compound & symmetry & system & functional & remark & result \\
\hline
L11 PdAg & R-3m & neutral Pd vacancy, 32-atom cell, Pd-rich & r2SCAN+D3(BJ)-ATM+SOC & doubtful: it includes the strain energy of another functional's geometry & ΔE$_{f}$ 1.6 eV \\
monoclinic RaBiO$_{2}$I & #15 & S on the O site, site fraction 1/12 & optB86b-vdW & doubtful: it includes the strain energy of another functional's geometry & substitution energy 2.7 eV \\
tetragonal Ti$_{2}$PdSi$_{2}$ & #127 & - & MACE-MPA-0 (machine-learned potential) & - & bulk elastic modulus 146 GPa \\
hexagonal Cu$_{3}$Sn & #194 & Hf on the Cu site, site fraction 1/18 & optB88-vdW & - & electronic density of states near the Fermi level (within about 0.4 eV) 0.289 states/eV per atom \\
HfZrBiSb & - & slab model of the (11-20) surface, film thickness ~10 Å & LDA & - & work function 4.2 eV \\
tetragonal Y$_{2}$MnIr$_{4}$Si$_{3}$ & #115 & Zr on the Y site, site fraction 1/8 & HSE & not the ground state; doubtful: the cells may differ in a second way, such as a distortion that only some of them made, so their differences needn't come from the stated change & substitution energy 0.4 eV \\
orthorhombic LaO$_{2}$ & #38 & (010) surface plane, 5.6 Å thick film & HISS & - & conduction band minimum below the vacuum level 1.7 eV \\
hexagonal Mo$_{3}$InS$_{3}$ & #176 & neutral Mo-on-In antisite, supercell size: 28 atoms & r²SCAN & - & average outward movement of the atoms coordinating the defect site -0.007 Å; largest host-atom relaxation distance 0.785 Å \\